| formula | symmetry | system | method | result |
|---|---|---|---|---|
| CdBeSe2 | P-4m2, tetragonal | +1% biaxial strain in the (001) plane, other dimensions held | PET-MAD-S 1.6+D3(BJ) (machine-learned potential) | elastic strain energy 1.774 meV atom⁻¹; avg. in-plane stress (+ = tension) 1.262 GPa |
| ordered Al0.5In0.5N | P-4m2, tetragonal | +1% uniaxial strain along [100] | optB88-vdW | elastic strain energy 0.884 meV atom⁻¹; applied uniaxial stress (σ > 0 for tension) 2.135 GPa |
| lithium hydrogen selenide | Cc, monoclinic | +1.6% uniaxial strain along [001] | DFT (PBEsol) | elastic strain energy 0.342 meV atom⁻¹; applied uniaxial stress (σ > 0 for tension) 0.395 GPa |
| ordered In0.25Al0.75As0.5Sb0.5 | R3m, rhombohedral | +3% biaxial strain in the (0001) plane, other dimensions held | DFT-LDA | elastic strain energy 20.66 meV atom⁻¹; avg. in-plane stress (+ = tension) 3.869 GPa |
| α-strontium metasilicate | - | -1.6% biaxial strain in the (100) plane | rigid-ion Morse (force field) | elastic strain energy 2.779 meV atom⁻¹; avg. in-plane stress (+ = tension) -1.848 GPa |
| Y4Te3S4 | C2/m, monoclinic | +2.4% shear strain between [100] and [010] | DFT-LDA | elastic strain energy 1.357 meV atom⁻¹; shear stress σs 0.702 GPa |
| MoCr3Nb2 | R-3m, rhombohedral | -1% biaxial strain in the (0001) plane | PET-OMat-S (machine-learned potential) | elastic strain energy 2.404 meV atom⁻¹; avg. in-plane stress (+ = tension) -2.585 GPa |
| palladium diselenide | P21/c, monoclinic | +2% biaxial strain in the (001) plane, other dimensions held | rVV10 | elastic strain energy 5.620 meV atom⁻¹; avg. in-plane stress (+ = tension) 1.929 GPa |
| stannite silver zinc tin sulfide | - | +1.5% biaxial strain in the (001) plane, other dimensions held | r2SCAN+rVV10 | elastic strain energy 4.082 meV atom⁻¹; avg. in-plane stress (+ = tension) 1.872 GPa |
| Ti3Si4C7 | R3m, rhombohedral | +2% biaxial strain in the (10-10) plane, other dimensions held | DFT (PBEsol) | elastic strain energy 13.12 meV atom⁻¹; avg. in-plane stress (+ = tension) 8.862 GPa |
| gamma-TaNO | - | +2.4% biaxial strain in the (100) plane | r2SCAN meta-GGA | elastic strain energy 17.64 meV atom⁻¹; avg. in-plane stress (+ = tension) 8.673 GPa |
| Al2Tl2SSe3 | P3m1 | -2% biaxial strain in the (0001) plane | r2SCAN+SOC | elastic strain energy 7.422 meV atom⁻¹; avg. in-plane stress (+ = tension) -2.667 GPa |
| tungsten oxytetrachloride | I4, tetragonal | -1% biaxial strain in the (001) plane | r2SCAN+rVV10 | elastic strain energy 0.408 meV atom⁻¹; avg. in-plane stress (+ = tension) -0.285 GPa |
| Ni2In3 | P-3m1 | -0.8% uniaxial strain along [11-20] | MACE-MPA-0 (machine-learned potential) | elastic strain energy 0.391 meV atom⁻¹; applied uniaxial stress (σ > 0 for tension) -0.857 GPa |
| ZrGeO4 | Cmmm | +0.8% biaxial strain in the (010) plane | DFT-LDA | elastic strain energy 2.905 meV atom⁻¹; avg. in-plane stress (+ = tension) 5.197 GPa |
| ordered Ge0.25Si0.75 | Pmma, orthorhombic | +2% uniaxial strain along [100] | DFT (PBEsol) | elastic strain energy 3.784 meV atom⁻¹; applied uniaxial stress (σ > 0 for tension) 2.916 GPa |
| AlNbO4 | Pnc2 | +0.8% uniaxial strain along [100] | TM | elastic strain energy 0.561 meV atom⁻¹; applied uniaxial stress (σ > 0 for tension) 2.486 GPa |
| Al4AgMg | C2/m, monoclinic | +1.6% biaxial strain in the (001) plane | EAM (force field) | elastic strain energy 2.073 meV atom⁻¹; avg. in-plane stress (+ = tension) 1.100 GPa |
| AlBNP | P3m1, trigonal | +1.5% biaxial strain in the (0001) plane, other dimensions held | DFT (PBEsol) | elastic strain energy 6.932 meV atom⁻¹; avg. in-plane stress (+ = tension) 6.347 GPa |
| Hf2N2Se | P63/mmc, hexagonal | +1.5% biaxial strain in the (0001) plane, other dimensions held | r2SCAN meta-GGA | elastic strain energy 8.633 meV atom⁻¹; avg. in-plane stress (+ = tension) 5.951 GPa |
| AgFr2AsCl6 | Fm-3m, cubic | +2.4% biaxial strain in the (001) plane, other dimensions held | r2SCAN+rVV10 | elastic strain energy 7.062 meV atom⁻¹; avg. in-plane stress (+ = tension) 1.533 GPa |
| lithium hafnium chloride | R-3, rhombohedral | -3% uniaxial strain along [11-20] | rVV10 | elastic strain energy 2.942 meV atom⁻¹; applied uniaxial stress (σ > 0 for tension) -1.439 GPa |
| c-indium oxide | - | +1.5% biaxial strain in the (111) plane | PET-MAD-S 1.6+D3(BJ) (machine-learned potential) | elastic strain energy 4.650 meV atom⁻¹; avg. in-plane stress (+ = tension) 3.746 GPa |
| PtLaI | P-3m1, trigonal | +0.75% biaxial strain in the (0001) plane | rVV10 | elastic strain energy 0.685 meV atom⁻¹; avg. in-plane stress (+ = tension) 0.432 GPa |
| chalcopyrite BeGeN2 | - | +1.6% biaxial strain in the (001) plane | PET-OMat-S (machine-learned potential) | elastic strain energy 4.968 meV atom⁻¹; avg. in-plane stress (+ = tension) 5.198 GPa |
| AlInMgSe4 | I-4, tetragonal | +1.5% biaxial strain in the (110) plane | DFT (PBEsol) | elastic strain energy 2.216 meV atom⁻¹; avg. in-plane stress (+ = tension) 0.883 GPa |
| skippenite (Bi2Se2Te) | R-3m | +1.5% biaxial strain in the (0001) plane | DFT-LDA | elastic strain energy 3.047 meV atom⁻¹; avg. in-plane stress (+ = tension) 1.132 GPa |
| Zn2MgO3 | I-4m2, tetragonal | +1% biaxial strain in the (001) plane | PET-OMat-S (machine-learned potential) | elastic strain energy 0.845 meV atom⁻¹; avg. in-plane stress (+ = tension) 1.095 GPa |
| 3R-molybdenum diselenide | R3m, rhombohedral | +1.5% uniaxial strain along [11-20] | rev-vdW-DF2 | elastic strain energy 2.129 meV atom⁻¹; applied uniaxial stress (σ > 0 for tension) 2.274 GPa |
| ordered AgBTe0.5SSe0.5 | C2, monoclinic | +2.4% biaxial strain in the (001) plane | DFT (PBEsol) | elastic strain energy 6.570 meV atom⁻¹; avg. in-plane stress (+ = tension) 2.362 GPa |
| BiSb3S4Te2 | Cm | -1% uniaxial strain along [010] | rVV10 | elastic strain energy 0.584 meV atom⁻¹; applied uniaxial stress (σ > 0 for tension) -0.666 GPa |
| α′-FeCo | - | +2.4% biaxial strain in the (110) plane | MEAM (force field) | elastic strain energy 16.40 meV atom⁻¹; avg. in-plane stress (+ = tension) 8.869 GPa |